Calculated properties

With PBEsol, we obtain for Ni2Au2In3Sn3 (P3m1, #156) a density of states within about 0.2 eV of the Fermi level of 0.330 states/eV per atom.

Calculations on TaCrAlC (P63mc, #186) with PBE yield an energy of formation of -0.33 eV/atom.